First-principles data

DFT-r2SCAN run on L12 Fe3Ga (space group Pm-3m), Si substituting for Ga, 1 in 8 finished: density of states N(E) averaged over approximately EF ± 0.4 eV = 0.429 states/eV per atom, spin polarization near EF = -34.11 %, total magnetization of the cell = 57.69 Bohr magnetons, largest local magnetic moment (spin contribution) = 2.590 Bohr magnetons
DFT-HSE06 run on Cu6 Ni5 (space group C2/m, No. 12) finished: computed bandgap = 0.00 eV
GAM run on Ca4 Ir1 Zn1(001) (space group C2/c, No. 15), 5.5 Å film (remark: doubtful: it includes the strain energy of another functional's geometry) finished: surface energy γ = 0.63 J m⁻²
DFT-r2SCAN run on RuCuAl4 (space group P4/nbm) finished: density of states N(E) averaged over approximately EF ± 0.4 eV = 0.389 states/eV per atom
GW (G0W0 from r2SCAN) run on Ca2 N3 P1(001) (space group Cmce, No. 64), 5.6 Å film finished: computed bandgap = 3.85 eV
DFT-r2SCAN run on Pt1 Si2 V2 (space group P4/mbm, No. 127) finished: atomic volume = 13.4 A^3/atom
DFT-HSE06 run on Ge13 Si1 Sn2 (space group Cm, No. 8), neutral point defect Snᵢ, 32-atom cell (remark: doubtful: a label or description may not fit the structure that was computed) finished: density of states N(E) averaged over approximately EF ± 0.4 eV = 0.054 states/eV per atom
DFT-r2SCAN run on Al2 In3 N3 P2 (space group Cm, No. 8) finished: minimum interatomic distance = 1.889 angstrom
MEAM (force field) run on Co1 Fe2 Mn3(010) (space group Cmm2, No. 35), 7.9 Å film finished: surface energy γ = 1.90 J m⁻²
PET-OMAD-S+D3(BJ) (machine-learned potential) run on Al1 Ga2 S3 (space group Cm, No. 8) finished: atomic volume = 20.2 A^3/atom
DFT-r2SCAN run on VPd2Cu (space group Fmmm), Nb substituting for V, 1 in 8 finished: density of states N(E) averaged over approximately EF ± 0.4 eV = 0.641 states/eV per atom, spin polarization near EF = 9.61 %, total magnetization of the cell = 1.133 Bohr magnetons, largest local magnetic moment (spin contribution) = 1.972 Bohr magnetons
MGGAC run on Al1 Au1 Sc1 Zn1 (space group F-43m, No. 216) finished: density of states N(E) averaged over approximately EF ± 0.2 eV = 0.270 states/eV per atom, average electron speed at the Fermi level = 8.868 10⁵ m/s
optPBE-vdW run on Co3 Rh2(11-20) (space group R-3m, No. 166), 10.3 Å film finished: density of states N(E) averaged over approximately EF ± 0.2 eV = 1.378 states/eV per atom, spin polarization near EF = -36.52 %, largest local magnetic moment (spin contribution) = 1.950 Bohr magnetons
HSE12 run on La1 Pd2 Sb2 Zr1(10-10) (space group P-3m1, No. 164), 7.9 Å film (remark: doubtful: it includes the strain energy of another functional's geometry) finished: surface energy γ = 1.19 J m⁻²
DFT-r2SCAN run on C1 Se3 Tl2 (space group C2/c, No. 15) finished: atomic volume = 28.1 A^3/atom
PET-OMat-S (machine-learned potential) run on HgMg2Se2Te (space group P3m1) finished: atomic volume = 30.3 A^3/atom
TM run on Al1 Mo6 Ti1 (space group C2/m, No. 12), neutral point defect Oᵢ, 24-atom cell finished: density of states N(E) averaged over approximately EF ± 0.4 eV = 0.647 states/eV per atom
PET-OMAD-S (machine-learned potential) run on Ca1 Cu1 Pd1 Zn1 (space group R3m, No. 160), point defect La_Ca, 1 in 8 finished: substitution energy = -0.23 eV
DFT-r2SCAN run on Na4TlI5 (space group Immm), (010) surface, 6.6 Å film finished: surface energy γ = 0.10 J m⁻²
DFT-HSE06 run on Ag2 Mg1 Se4 Te1(110) (space group Imma, No. 74), 8.3 Å film finished: work function = 4.96 eV
DFT-r2SCAN run on F6 K1 Rh1(11-20) (space group R-3m, No. 166), 3.8 Å film finished: valence band maximum below the vacuum level = 8.06 eV
DFT-HSE06 run on P1 S2 Sc4 Si1(100) (space group I-4m2, No. 119), 13.1 Å film (remark: doubtful: it includes the strain energy of another functional's geometry) finished: surface energy γ = 0.74 J m⁻²
SevenNet-l3i5 (machine-learned potential) run on B2 Cd3 O14 P2 Zn3 (space group P1, No. 1) finished: formation energy = -1.85 eV atom⁻¹
PET-OMat-S+D3(BJ) (machine-learned potential) run on In3GaSe4 (space group P1), neutral In-on-Ga antisite (site 1 of 2), 32-atom cell, from the pure elements finished: energy of formation = 0.05 eV
DFT-PBEsol run on Al2 B1 In1 P4 (space group R3m, No. 160), neutral point defect Va_B, 32-atom cell finished: computed E_gap (HOMO-LUMO) = 0.000 eV
DFT-r2SCAN run on Pd1 Ru1 Sb1 (space group F-43m, No. 216) finished: atomic volume = 18.5 A^3/atom
vdW-DF3-opt2 run on stannite Cu₂HgSiTe₄ (space group I-42m, No. 121), point defect Pd_Si, 1 in 4 (remark: doubtful: it includes the strain energy of another functional's geometry) finished: substitution energy = 0.45 eV
DFT-r2SCAN run on Pt4 Si4 Ti3 (space group C2/m, No. 12), point defect Sn_Si (next to 6 Pt and 3 Ti), 1 in 12 finished: unit-cell parameter a = 7.878 angstrom, lattice parameter b = 12.72 angstrom, unit-cell edge length c = 3.931 angstrom, ⟨dNN⟩ (dopant site, 9-fold coordination) = 2.746 angstrom, relative variation of the volume per atom = 2.418 %
DFT-HSE06 run on Hf5Ga (space group Cmmm), (010) surface, 6.5 Å film (remark: doubtful: it includes the strain energy of another functional's geometry) finished: surface energy γ = 2.09 J m⁻²
DFT-r2SCAN run on Ag2 K1 O4 Rb1 (space group Amm2, No. 38) finished: G_VRH = 14.65 GPa, Hill Young's modulus EH = 38.31 GPa, alloy formation enthalpy from the Cmcm parent compounds RbAgO₂ and KAgO₂ = 5.856 meV per atom, Hill-averaged Poisson ratio = 0.308, aggregate compressional wave velocity VP = 3.546 km/s, vt (polycrystal) = 1.867 km/s
HISS run on Mo2 Re1 Se8 Ta1 (space group Pmm2, No. 25) finished: largest local magnetic moment (spin contribution) = 0.653 Bohr magnetons
mBEEF run on Mg1 Pb4 S4 Se1(100) (space group Imm2, No. 44), 4.1 Å film finished: conduction band minimum below the vacuum level = 2.99 eV